[PBE] zircon-type NdCrO4 (remark: 4f moments left out): net magnetization = 0.2 Bohr magnetons per atom
[r2SCAN] tetragonal F5 Rh1 Tl2 (#123): net magnetization = 0.0 Bohr magnetons per atom
[r2SCAN+D4] monoclinic H2 O4 S1 (#15): net magnetization = 0.0 Bohr magnetons per atom
[r2SCAN] trigonal O6 Pd2 Te1 (#149): net magnetization = 0.0 Bohr magnetons per atom
[vdW-DF-cx] trigonal Ag1 S2 Sm1 (#164) (remark: 4f moments left out): net magnetization = 0.0 Bohr magnetons per atom
[r2SCAN+rVV10] Ruddlesden-Popper Sr2TiO4 (I4/mmm): net magnetization = 0.0 Bohr magnetons per atom
[r2SCAN+U] MgV4O5 (R3m): net magnetization = 0.0 Bohr magnetons per atom
[r2SCAN+rVV10] RbNaPb2Se3 (C2): net magnetization = 0.0 Bohr magnetons per atom
[PBE] triclinic Hf1 Mn1 O6 Ta2 (#1): net magnetization = 0.3 Bohr magnetons per atom
[r2SCAN] tetragonal Al1 In1 Mn1 Te4 (#82): net magnetization = 0.0 Bohr magnetons per atom
[r2SCAN+U+rVV10] tetragonal Br5 Cs1 I2 Mo2 (#122): net magnetization = 0.0 Bohr magnetons per atom
[r2SCAN] tetragonal F4 K1 Sc1 (#123): net magnetization = 0.0 Bohr magnetons per atom
[r2SCAN] hexagonal As1 Ca1 Li1 (#189): net magnetization = 0.0 Bohr magnetons per atom
[r2SCAN] rhombohedral Cd1 Ge2 Li4 Pd1 (#160): net magnetization = 0.0 Bohr magnetons per atom
[r2SCAN+rVV10] rhombohedral Cd1 Hg1 S2 (#160): net magnetization = 0.0 Bohr magnetons per atom
[PBE] tetragonal Co1 Ge1 La1 (#109): net magnetization = 0.0 Bohr magnetons per atom
[r2SCAN+U] rhombohedral Mn1 O7 Re1 V1 (#146): net magnetization = 0.0 Bohr magnetons per atom
[PBE] trigonal Br6 Na3 Sc1 (#163): net magnetization = 0.0 Bohr magnetons per atom
[PBEsol] hexagonal Co3 Mo3 Nb1 (#187): net magnetization = 0.0 Bohr magnetons per atom
[r2SCAN] tetragonal Ca1 Fe2 P4 (#139): net magnetization = 0.3 Bohr magnetons per atom
[r2SCANh] rhombohedral Ba1 C2 O6 Zn1 (#148): net magnetization = 0.0 Bohr magnetons per atom
[r2SCAN+U] LiMn2FeO4 (Pmn21): net magnetization = 0.6 Bohr magnetons per atom
[PBE] Ce2TiN3 (Immm): net magnetization = 0.1 Bohr magnetons per atom
[PBE] cubic Pu1 Rh3 (#221): net magnetization = 0.8 Bohr magnetons per atom
[r2SCAN] rhombohedral C2 Co1 Cs1 O6 (#148): net magnetization = 0.0 Bohr magnetons per atom
[r2SCAN] Ni3Zr4S8 (Cm): net magnetization = 0.0 Bohr magnetons per atom
[r2SCAN+D4] triclinic I5 Nb1 (#2): net magnetization = 0.0 Bohr magnetons per atom
[PBE] Eu2SnSb2H2 (P-4m2): net magnetization = 1.9 Bohr magnetons per atom
[r2SCAN] cubic Be1 Li1 Ni2 (#225): net magnetization = 0.0 Bohr magnetons per atom
[PBE] MnFe2B (Pnma): net magnetization = 1.0 Bohr magnetons per atom
[r2SCAN+U] double perovskite La2MnCrO6: net magnetization = 0.0 Bohr magnetons per atom
[r2SCAN+rVV10] Cs2PdBr5 (P4/mmm): net magnetization = 0.0 Bohr magnetons per atom